| Crystal | Case | Method | Remark | Mean length of the bonds involved in the stretch [Å] |
|---|---|---|---|---|
| α-cristobalite SiO$_{2}$(101) surface with 4.9 single silanol groups per nm² | band of the O-H stretch of hydrogen-bonded OH bonded to Si (the lower in wavenumber of 2 such; one mode per cell) at the reacting site after the step O-MoCl4* + H2O → O-MoCl3(OH)* + HCl (earlier: MoCl5 binds at O-H and loses Cl as HCl), 1.6 nm² cell | DFT-PBEsol | the product may have lower forms | 0.994 |